DFT results

hexagonal NdPO4 was studied in r²SCAN, where its mean Bader charge (Nd) equals 2.36 e, its mean Bader charge (P) equals 3.88 e and its mean Bader charge (O) equals -1.56 e.

Mg3In4Al (#139) was studied in r²SCAN, where its unscreened plasma energy of free electrons equals 8.52 eV, its least unscreened plasma energy over polarisations equals 7.49 eV, its lowest plasmon equals 11.78 eV, its plasmonic quality −ε1/ε2 at 633 nm equals 1.7, its sunlight absorbed by an opaque piece equals 13 % and its daylight through a 10 nm film equals 13 %.

Na2Co5Mo4O16Cl4 (#2) was studied in r2SCAN+U, where its mean Bader charge (Na) equals 0.91 e, its mean Bader charge (Co) equals 1.44 e, its mean Bader charge (Mo) equals 2.77 e, its mean Bader charge (O) equals -1.08 e and its mean Bader charge (Cl) equals -0.72 e.

Cu3FeCr8Se16 (P-4m2) was studied in r²SCAN, where its mean Bader basin volume (Cu) equals 15.0 Å³, its mean Bader basin volume (Fe) equals 13.8 Å³, its mean Bader basin volume (Cr) equals 10.6 Å³ and its mean Bader basin volume (Se) equals 26.3 Å³.